First-principles data

Al2SiO5 in Imm2 by r²SCAN => shear modulus G 49 GPa, modulus of elasticity 115 GPa; vs measured: Al2SiO5 (sillimanite, Pnma): shear modulus = 95.1 GPa (single crystal, Voigt average from single-crystal constants, Brillouin scattering), Young's modulus = 236 GPa (single crystal, isotropic average)
Na3Mg2Mo3O8 in I213 by r2SCAN+U => shear modulus G 83 GPa, modulus of elasticity 206 GPa